DFT results

Crystal & Case & Functional & Remark & Result \\
\hline
bare Cu(111) surface & reaction Ru(chd)(CO)3 → Ru(chd)(CO)2* + CO* (Ru(chd)(CO)3 = tricarbonyl(1,3-cyclohexadiene)ruthenium), A = 0.88 nm² per cell & rev-vdW-DF2//r2SCAN+rVV10 & not checked against measurements & final-state energy with products adsorbed, relative to reactants at infinite separation -1.16 eV \\
CH$_3$O* → CH$_3$* + O* on Ru(0001) & - & optB88-vdW//rev-vdW-DF2 & not checked against measurements & reaction energy relative to isolated adsorbed species, without coadsorbate interactions -0.88 eV \\